First-principles data

NiInBi (space group P63mc) | PET-OMat-S (machine-learned potential) | shear modulus (Hill average): 24.52 GPa | Young's modulus (Hill average): 64.95 GPa | elastic constant C11: 92.88 GPa | elastic constant C12: 51.12 GPa | elastic constant C13: 44.83 GPa | elastic constant C33: 87.78 GPa
Zn3S2Te (space group P3m1) | PET-MAD-S 1.6 (machine-learned potential) | shear modulus (Hill average): 31.10 GPa | Young's modulus (Hill average): 80.11 GPa | elastic constant C11: 110.2 GPa | elastic constant C12: 40.71 GPa | elastic constant C13: 35.59 GPa | elastic constant C33: 122.5 GPa
LiCa2BiO (space group P4/mmm) | MACE-MPA-0 (machine-learned potential) | shear modulus (Hill average): 39.82 GPa | Young's modulus (Hill average): 94.57 GPa | elastic constant C11: 95.84 GPa | elastic constant C12: 30.31 GPa | elastic constant C13: 31.40 GPa | elastic constant C33: 77.80 GPa
CuInSO (space group C2/m) | AM05 | shear modulus (Hill average): 16.64 GPa | Young's modulus (Hill average): 46.88 GPa | highest zone-centre vibration of the computed cell: 581.5 cm⁻¹ | Poisson's ratio (Hill average): 0.409 | longitudinal speed of sound in a polycrystal: 4.507 km/s | transverse speed of sound in a polycrystal: 1.769 km/s
NaCaP (space group F-43m) | DFT-PBEsol | shear modulus (Hill average): 24.90 GPa | Young's modulus (Hill average): 61.73 GPa | elastic constant C11: 78.95 GPa | elastic constant C12: 19.81 GPa | elastic constant C44: 22.20 GPa
Ta4Mo3 (space group I4/mmm) | MACE-MPA-0 (machine-learned potential) | shear modulus (Hill average): 75.25 GPa | Young's modulus (Hill average): 205.9 GPa | elastic constant C11: 439.6 GPa | elastic constant C12: 168.5 GPa | elastic constant C13: 171.2 GPa | elastic constant C33: 442.7 GPa
Mn8N (space group Fm-3m) | MACE-MPA-0 (machine-learned potential) | shear modulus (Hill average): 62.55 GPa | Young's modulus (Hill average): 165.7 GPa | elastic constant C11: 204.3 GPa | elastic constant C12: 133.9 GPa | elastic constant C44: 91.94 GPa | Poisson's ratio (Hill average): 0.325
InGa4As2Sb3 (space group Imm2) | MACE-MPA-0+D3(BJ) (machine-learned potential) | shear modulus (Hill average): 24.79 GPa | Young's modulus (Hill average): 64.48 GPa | Poisson's ratio (Hill average): 0.301 | Vickers hardness (empirical estimate): 3.743 GPa | longitudinal speed of sound in a polycrystal: 3.975 km/s | transverse speed of sound in a polycrystal: 2.122 km/s
Li5PSe (space group P4/mmm) | DFT-PBEsol | shear modulus (Hill average): 35.08 GPa | Young's modulus (Hill average): 81.42 GPa | elastic constant C11: 99.94 GPa | elastic constant C12: -3.55 GPa | elastic constant C13: 24.79 GPa
ordered NaBeAs0.75P0.25 (space group Imm2) | PET-MAD-S 1.6+D3(BJ) (machine-learned potential) | shear modulus (Hill average): 40.04 GPa | Young's modulus (Hill average): 94.15 GPa | highest zone-centre vibration of the computed cell: 655.3 cm⁻¹ | energy of mixing from NaBeP and NaBeAs in the P63/mmc structure: 3.424 meV/atom | Poisson's ratio (Hill average): 0.176 | longitudinal speed of sound in a polycrystal: 5.822 km/s
ZnHfN2 (space group I-42d) | DFT (LDA) | shear modulus (Hill average): 46.68 GPa | Young's modulus (Hill average): 128.1 GPa | Poisson's ratio (Hill average): 0.372 | longitudinal speed of sound in a polycrystal: 5.120 km/s | transverse speed of sound in a polycrystal: 2.314 km/s
ordered In0.5Ga0.375Al0.125P (space group P-4m2) | PET-OMat-S (machine-learned potential) | shear modulus (Hill average): 37.38 GPa | Young's modulus (Hill average): 94.81 GPa | elastic constant C11: 125.2 GPa | elastic constant C12: 28.23 GPa | elastic constant C13: 50.80 GPa | elastic constant C33: 103.2 GPa
Ag2ZnSn (space group I-4m2) | MACE-MPA-0 (machine-learned potential) | shear modulus (Hill average): 7.95 GPa | Young's modulus (Hill average): 22.87 GPa | elastic constant C11: 76.39 GPa | elastic constant C12: 57.86 GPa | elastic constant C13: 51.51 GPa | elastic constant C33: 85.19 GPa
ordered In0.5Al1.5PBi (space group Amm2) | DFT-PBEsol | shear modulus (Hill average): 26.74 GPa | Young's modulus (Hill average): 69.24 GPa | highest zone-centre vibration of the computed cell: 369.3 cm⁻¹ | Poisson's ratio (Hill average): 0.295 | longitudinal speed of sound in a polycrystal: 4.194 km/s | transverse speed of sound in a polycrystal: 2.262 km/s
BaMgCu (space group P-6m2) | PET-OMAD-S (machine-learned potential) | shear modulus (Hill average): 7.47 GPa | Young's modulus (Hill average): 20.62 GPa | elastic constant C11: 42.40 GPa | elastic constant C12: 34.43 GPa | elastic constant C13: 20.09 GPa | elastic constant C33: 32.67 GPa
Ru2PtAl3 (space group Cmmm) | PET-OMAD-S (machine-learned potential) | shear modulus (Hill average): 106.9 GPa | Young's modulus (Hill average): 272.4 GPa | Poisson's ratio (Hill average): 0.274 | longitudinal speed of sound in a polycrystal: 5.887 km/s | transverse speed of sound in a polycrystal: 3.286 km/s | elastic Debye temperature: 459.0 K
ordered In1.5Ga0.5BAs3 (space group P3m1) | DFT-PBEsol | shear modulus (Hill average): 33.05 GPa | Young's modulus (Hill average): 85.52 GPa | elastic constant C11: 105.7 GPa | elastic constant C12: 45.12 GPa | elastic constant C13: 40.81 GPa | elastic constant C33: 167.3 GPa
Rb2GaF5 (space group P4/mmm) | PET-MAD-S 1.6 (machine-learned potential) | shear modulus (Hill average): 17.37 GPa | Young's modulus (Hill average): 43.54 GPa | elastic constant C11: 49.29 GPa | elastic constant C12: 6.95 GPa | elastic constant C13: 17.53 GPa | elastic constant C33: 103.7 GPa
ordered Ga0.75Al0.25Sb0.25As0.75 (space group Pmm2) | PET-OMAD-S (machine-learned potential) | shear modulus (Hill average): 34.94 GPa | Young's modulus (Hill average): 87.65 GPa | Poisson's ratio (Hill average): 0.254 | Vickers hardness (empirical estimate): 5.276 GPa | longitudinal speed of sound in a polycrystal: 4.604 km/s | transverse speed of sound in a polycrystal: 2.643 km/s
Cd2InPN4 (space group Pmn2_1) | PET-OMat-S (machine-learned potential) | shear modulus (Hill average): 58.19 GPa | Young's modulus (Hill average): 152.0 GPa | highest zone-centre vibration of the computed cell: 861.8 cm⁻¹ | Poisson's ratio (Hill average): 0.306 | longitudinal speed of sound in a polycrystal: 5.712 km/s | transverse speed of sound in a polycrystal: 3.017 km/s
fcc Cu | PET-OMAD-S (machine-learned potential) | shear modulus (Hill average): 51.65 GPa | Young's modulus (Hill average): 139.2 GPa | elastic constant C11: 185.3 GPa | elastic constant C12: 135.5 GPa | elastic constant C44: 83.77 GPa | Poisson's ratio (Hill average): 0.347; vs measured: shear modulus = 48 GPa (polycrystal, 293 K), Young's modulus = 125 GPa (fcc, 298 K), C11 = 168.4 GPa (single crystal, 300 K, adiabatic), C12 = 123 GPa (fcc, single crystal, 298 K), C44 = 75.4 GPa (fcc), Poisson's ratio = 0.34 (fcc, 298 K)
CdBe4Te5 (space group I-4m2) | PET-MAD-S 1.6 (machine-learned potential) | shear modulus (Hill average): 31.71 GPa | Young's modulus (Hill average): 78.91 GPa | elastic constant C11: 98.67 GPa | elastic constant C12: 16.78 GPa | elastic constant C13: 36.55 GPa | elastic constant C33: 85.64 GPa
In3Al3P5Bi (space group P3m1) | PET-MAD-S 1.6 (machine-learned potential) | shear modulus (Hill average): 28.79 GPa | Young's modulus (Hill average): 75.27 GPa | elastic constant C11: 105.8 GPa | elastic constant C12: 45.41 GPa | elastic constant C13: 40.24 GPa | elastic constant C33: 123.0 GPa
La3AlO (space group P4/mmm) | MACE-MPA-0 (machine-learned potential) | shear modulus (Hill average): 20.96 GPa | Young's modulus (Hill average): 55.86 GPa | elastic constant C11: 84.44 GPa | elastic constant C12: 38.90 GPa | elastic constant C13: 50.84 GPa | elastic constant C33: 57.01 GPa
MgSc2Zr (space group P4/mmm) | PET-MAD-S 1.6 (machine-learned potential) | shear modulus (Hill average): 25.39 GPa | Young's modulus (Hill average): 65.43 GPa | elastic constant C11: 98.30 GPa | elastic constant C12: 14.01 GPa | elastic constant C13: 42.13 GPa | elastic constant C33: 70.49 GPa
TaNbMo3 (space group I4mm) | SevenNet-0 (machine-learned potential) | shear modulus (Hill average): 38.68 GPa | Young's modulus (Hill average): 109.9 GPa | elastic constant C11: 288.0 GPa | elastic constant C12: 214.7 GPa | elastic constant C13: 198.2 GPa | elastic constant C33: 277.5 GPa
HfZr2MoN4 (space group P2/m) | PET-OMat-S (machine-learned potential) | shear modulus (Hill average): 110.5 GPa | Young's modulus (Hill average): 289.9 GPa | Poisson's ratio (Hill average): 0.312 | longitudinal speed of sound in a polycrystal: 6.608 km/s | transverse speed of sound in a polycrystal: 3.454 km/s | elastic Debye temperature: 509.7 K
ordered In0.75Al0.25Bi (space group P-4m2) | DFT-PBEsol | shear modulus (Hill average): 14.96 GPa | Young's modulus (Hill average): 39.60 GPa | elastic constant C11: 59.30 GPa | elastic constant C12: 22.70 GPa | elastic constant C13: 30.43 GPa | elastic constant C33: 50.10 GPa
ordered GeS0.2Te0.8 (space group R-3m) | DFT-PBEsol | shear modulus (Hill average): 45.82 GPa | Young's modulus (Hill average): 109.1 GPa | elastic constant C11: 116.1 GPa | elastic constant C12: 23.57 GPa | elastic constant C13: 38.35 GPa | elastic constant C33: 95.46 GPa
YAgSeS (space group P3m1), (1,1) superlattice | PET-OMAD-S (machine-learned potential) | shear modulus (Hill average): 16.94 GPa | Young's modulus (Hill average): 46.61 GPa | elastic constant C11: 100.5 GPa | elastic constant C12: 42.05 GPa | elastic constant C13: 45.41 GPa | elastic constant C33: 94.51 GPa
Fe3CoNi (space group Cmcm) | EAM (force field) (remark: doubtful: it relaxed to a cell whose proportions differ from the given one's by over 8%) | shear modulus (Hill average): 59.88 GPa | Young's modulus (Hill average): 160.1 GPa | highest zone-centre vibration of the computed cell: 320.2 cm⁻¹ | energy of mixing from Fe3Co2 and Fe3Ni2 in the Fmmm structure: -15.84 meV/atom | Poisson's ratio (Hill average): 0.337 | longitudinal speed of sound in a polycrystal: 5.435 km/s
Ba2CuO2F (space group R-3m) | vdW-DF-cx | shear modulus (Hill average): 12.90 GPa | Young's modulus (Hill average): 35.43 GPa | elastic constant C11: 78.47 GPa | elastic constant C12: 52.35 GPa | elastic constant C13: 37.90 GPa